Calculated properties

## Re (space group P63/mmc), N(i) defect, in 1 bar NH3 + 1 bar H2, provided no compound precipitates
r²SCAN results
remark: this method missed its lab check on heats of solution
common logarithm of the equilibrium N-to-host atom ratio in solid solution at 100 °C: -10.6
common logarithm of the equilibrium N-to-host atom ratio in solid solution at 400 °C: -5.4
common logarithm of the equilibrium N-to-host atom ratio in solid solution at 800 °C: -2.8

## Mo3Si (space group Pm-3n), N(i) defect, p(N2) = 1 bar, compound formation neglected
r²SCAN results
remark: not checked against measurements
common logarithm of the equilibrium N-to-host atom ratio in solid solution at 100 °C: -35.8
common logarithm of the equilibrium N-to-host atom ratio in solid solution at 400 °C: -21.5
common logarithm of the equilibrium N-to-host atom ratio in solid solution at 800 °C: -14.8